DFT results

| crystal | space group | case | functional | result |
|---|---|---|---|---|
| triclinic BaCuO8S2 | P-1 | - | r2SCAN+U | modulus of the copper nuclear quadrupole coupling e²Qq/h 127 MHz; highest NQR transition frequency for Cu 63.8 MHz; zz component of the S electric-field-gradient tensor in its principal axis system -1.23 ×10²¹ V/m²; S-site field-gradient asymmetry parameter 0.60; modulus of the sulfur nuclear quadrupole coupling e²Qq/h 2.07 MHz; highest NQR transition frequency for S 1.09 MHz |
| ullmannite-type NiSbSe | - | - | r2SCAN | Fermi-level density of states 0.46 per eV per atom |
| orthorhombic intermetallic La3Mn4Sn4 | Immm | 119Sn Mössbauer parameters | r2SCAN | ⟨δ⟩ relative to CaSnO3 or SnO2 1.74 mm/s |
| orthorhombic strontium manganese arsenide Sr2MnAs2 | Cmc21 | - | r2SCAN+rVV10 shifted to the HSE06 gap | a-axis refractive index at 589 nm 3.52; refractive index for 589 nm light polarised parallel to the b-axis 3.61; index of refraction for c-polarized light (589 nm) 3.68 |
| Hg2NbCl5 | I4mm | - | r2SCAN+rVV10 | Bader volume averaged over Hg sites 32.7 Å^3; Bader volume averaged over Nb sites 12.4 Å^3; Bader volume averaged over Cl sites 29.7 Å^3 |
| rhombohedral intermetallic Ba2PdCuAl6 | R-3m | - | r2SCAN | bulk modulus 63 GPa |
| monoclinic strontium iron chromium oxide SrFeCr2O8 | C2/m | - | r2SCAN+U | formation energy relative to the convex hull 74 meV atom⁻¹; volumetric mass density 3.56 g/cm^3 |
| orthorhombic magnesium palladium silicide MgPd2Si2 | Fmmm | - | r2SCAN | bulk modulus 124 GPa |